We ran RPBE//rev-vdW-DF2 on Cu(acac)2 adsorbed on Al-terminated θ-CuAl2(001) precovered with 5.5 C2H5 per nm² (1.83 nm² cell, acac: acetylacetonate) (remark: the same calculation in rev-vdW-DF2 missed its lab check on clean surfaces; the surface itself rearranges; the layer rearranges into a higher form than its reference, and a lower one may exist; an adsorbed state may be short-lived; it may split as it lands) and found that its adsorbate binding energy (negative = attractive) is 3.86 eV.

We ran r2SCAN on Ru at the coincidence-site interface joining W(001) to TiN(001) (1 solute per 0.80 nm², 8:9 surface unit cell match, twist angle 45°, TiN strain -0.2% and -0.2%) (remark: not checked against measurements; an idealized interface, with no sites tried inside the TiN) and found that its free-surface segregation energy in tungsten, solute on the W fracture surface, referenced to a bulk substitutional site (negative if bound) is -1.96 eV.

We ran PBEsol ΔSCF on HSE06 geometries on an O atom (bonded to 3 Al at 1.82 to 1.85 Å; 1.5 Å from the defect's centre; 3.7 Å into the amorphous Al2O3 from the interface at the Ga face (0001) of Al0.25Ga0.75N) at an O vacancy (charge +2; 2.7 Å into the amorphous Al2O3 from the interface at the Ga face (0001) of Al0.25Ga0.75N) in a stack of Al2O3 on Al0.25Ga0.75N(0001) (remark: atoms' shifts narrowly missed their lab check; one small model of the interface; the glass has partly ordered) and found that its O 1s binding energy shift relative to the average inside the defect-free amorphous Al2O3 is 1.25 eV, its initial-state component of the O 1s binding-energy shift, referenced to the average peak position inside the pristine a-Al2O3 is 1.26 eV and its final-state relaxation component of the oxygen 1s photoemission shift from the average line inside the amorphous Al2O3 before the defect is introduced is -0.01 eV.

When an Al vacancy near the interface of a Si3N4 layer on the polar faces of Al0.25Ga0.75N (Al0.25Ga0.75N side of interface 2, the N-face (000-1) of Al0.25Ga0.75N facing Si3N4, 3.9 Å in, 4 N neighbours) is calculated with HSE06 (remark: one site in one model; a metastable level; the defect moves or rebonds away from this site; this method missed its lab check), the E_t − E_v (+3/+2), Al0.25Ga0.75N is 1.12 eV, the conduction band minimum of Al0.25Ga0.75N minus the (+3/+2) charge transition level is 2.61 eV, the +3/+2 CTL referenced to the VBM of amorphous Si3N4 is 0.69 eV, the E_C − E_t (+3/+2, a-Si3N4) is 3.76 eV, the E_t − E_v (+2/+1), Al0.25Ga0.75N is 0.95 eV and the conduction band minimum of Al0.25Ga0.75N minus the (+2/+1) charge transition level is 2.77 eV.

We ran RPBE//rev-vdW-DF2 on the reaction (Cp)* → cyclo[CCHCHCHCH]* + H* on Si-terminated MnP-type RhSi(011) (axes b < a < c) precovered with 12.6 Si per nm² (in-plane cell area 1.58 nm²) (remark: the surface itself rearranges; the barrier may be too high, as the path starts above the reactants' lowest state; the search may have missed a lower arrangement of the layer) and found that its barrier height from the adsorbed reactant to the transition state is 1.30 eV and its reverse activation barrier from the separately adsorbed products is 1.61 eV.

When an In atom (neighbours O at 2.08, 2.11, 2.11, 2.16, 2.23 and 2.35 Å; nearest metal In at 3.20 Å; 3.78 Å from the defect) at an O vacancy holding one H (charge 0; as H on metal; the missing O was bonded to 1 In and 2 Ga; nearest metals Ga at 1.8 Å, Ga at 2.2 Å, In at 2.4 Å, In at 3.2 Å and In at 3.7 Å) in a-InGaZnO4 (cooling rate 3 K/ps) is calculated with LAK on r2SCAN geometries (remark: not checked against measurements; a learned potential made the glass; it may ionize in a larger cell; the isotropic part lacks core polarization; this form is never the stable one in HSE06), the isotropic hyperfine parameter a for In-115 is 68.6 MHz, the weakest principal hyperfine coupling to the indium-115 nucleus is 67.4 MHz, the ¹¹⁵In A-tensor principal value (middle by absolute value) is 67.6 MHz and the largest-magnitude principal value of the ¹¹⁵In hyperfine tensor is 70.7 MHz.

We ran ωB97M-V/SMD//B3LYP-D4 with no outer waters and a literature proton hydration energy on the aqueous half-reaction [Ru(NH3)3(H2O)4]⁴⁺ + e⁻ ⇌ [Ru(NH3)3(H2O)3]³⁺ + H2O (remark: this method missed its lab check; the method's mean absolute error on like measurements is 0.49 V) and found that its standard electrode potential relative to the standard hydrogen electrode (SHE) is 3.20 V.

When the second transition state of F⁻ attack on the HfO2 model cluster Hf(OH)3-OHf(OH)3 in aqueous solution (Hf–O cleavage pathway) (4 further explicit waters, etchant at 1 mol/L, a path on which the metal first binds the new group; at this point: Hf-O breaks) is calculated with ωB97M-V/SMD//B3LYP-D4, the Wiberg bond order between the central Hf and the leaving O is 0.11, the IAO partial charge of the central Hf is 1.72 e and the charge of the departing O atom in the intrinsic atomic orbital basis is -0.85 e.

When the dissociation of adsorbed CH3CH2I into adsorbed CH2CH2I and H on N(CH3)2-precovered Mo(110) (4.5 N(CH3)2 per nm²) (in-plane cell area 1.12 nm²) is calculated with harmonic transition-state theory on RPBE//rev-vdW-DF2 (remark: the layer rearranges into a higher form than its reference, and a lower one may exist; a lower path, on which other bonds change too, may exist; may be too fast, as any rise to the separated fragments isn't counted; a reactant or product has no intact minimum), the log10 of the probability of reaction per impinging gas molecule at 300 °C, provided the layer does not block it is -19.0.

We ran rev-vdW-DF2 on r2SCAN+rVV10 geometries on one hydrogen atom on suspended monolayer 1H-WSe2 with a single top-side selenium vacancy (from-above landing site) and found that its total magnetic moment μ_tot (spin contribution) is 1 Bohr magnetons.

We ran HSE06 on Al substituting for Si near the SiO2/Al0.25Ga0.75N interfaces on both polar faces (d = 2.4 Å into a-SiO2 from the metal-polar (0001) Al0.25Ga0.75N interface (#1), 4 O nearest neighbours) (remark: one site in one model; this method missed its lab check) and found that its E_T,vert(0→-1) − E_V(Al0.25Ga0.75N) is 1.72 eV, its relaxation energy after the vertical transition from charge 0 to -1 is 1.45 eV and its configuration-coordinate difference ΔQ between the 0 and -1 charge states is 3.6 amu^½ Å.

We ran transition-state theory with Eckart tunneling on CCSD(T)//ωB97X-D3(BJ) on the gas-phase insertion SiH2I2 + SiHCl → SiH2ClSiHI2 (remark: the same calculation in ωB97M-V missed its lab check on rates; may be far slower at low pressure; its basis overbinds saddles with such heavy atoms, so the barrier is probably too low) and found that its log10 k at 100 °C (high-pressure limit, k in cm³ molecule⁻¹ s⁻¹) is -14.8, its log10 k at 200 °C (high-pressure limit, k in cm³ molecule⁻¹ s⁻¹) is -14.8, its log10 k at 300 °C (high-pressure limit, k in cm³ molecule⁻¹ s⁻¹) is -14.7 and its log10 k at 400 °C (high-pressure limit, k in cm³ molecule⁻¹ s⁻¹) is -14.6.

When one Si guest atom on suspended monolayer graphene with a six-vacancy pore (one ring) is calculated with RPBE-D3(0) on r2SCAN+rVV10 geometries (remark: r2SCAN+rVV10 missed the one such barrier measured; the top is no saddle, but the path's highest minimum; partly strain, at r2SCAN+rVV10's lattice constant), the energy at the permeation saddle point (free-atom limit taken as zero) is -6.93 eV and the transmission transition-state energy referenced to the adsorbed atom on the undefected layer is -6.50 eV.

When an ordered monolayer of the aminosilane C16H37NSi (O-H* + R-SiMe2(NMe2) → O-SiMe2R* + HNMe2, R = dodecyl) on hydroxylated (001) surface of monoclinic HfO2, with 7.6 bridging OH per square nanometre (2.53 molecules/nm², 2 per cell) is calculated with optB88-vdW on rev-vdW-DF2 geometries (remark: this kind of calculation missed its lab check; such changes were mostly too negative), the work function shift relative to the uncoated surface, from the vacuum potential step in the absence of band bending is -0.34 eV.

When Al-site Hf neighboring Al-site Si (Hf_{Al}–Si_{Al}) in wurtzite aluminium nitride (P63mc, hexagonal) (charge -1, spin 1/2, about Cs symmetry, nucleus: Al with 4 N at 1.86 to 1.89 Å, 3.36 Å from the atom with the most spin, mean of 2 alike) is calculated with HSE06 (remark: the isotropic part lacks core polarization), the a_iso(²⁷Al) is 25.1 MHz and the ²⁷Al dipolar hyperfine coupling b (A_∥ = a_iso + 2b) is 1.42 MHz.

When F on N's site next to Fe on Ga's site in wurtzite GaN (P63mc) (in its lowest form at each charge) is calculated with HSE06 (remark: not checked against measurements), the hydrostatic strain-induced shift in formation energy for charge state q = +1 at ΔV/V = -1.5%, with E_F at the valence band maximum is 145 meV, the hydrostatic strain-induced shift in formation energy for charge state q = +1 at ΔV/V = +1.5%, with E_F at the valence band maximum is -145 meV, the strain-induced shift in formation energy under -2% in-plane biaxial strain on (001), q = +1, E_F = E_VBM is 354 meV, the strain-induced shift in formation energy under +2% in-plane biaxial strain on (001), q = +1, E_F = E_VBM is -268 meV, the formation energy at -1% strain under [100] uniaxial stress relative to the unstrained crystal, charge state +1, energetically most favourable orientation, Fermi level at the valence band maximum is 92 meV and the formation energy at +1% strain under [100] uniaxial stress relative to the unstrained crystal, charge state +1, energetically most favourable orientation, Fermi level at the valence band maximum is -35 meV.